With VASP (PBEsol with hybrid band edges), we obtain for GaP with 10% InP, doped with 10^18.35 cm⁻³ Be, grown at 1000 °C with anion share 0.7 a solute supersaturation Δμ of -0.403 eV.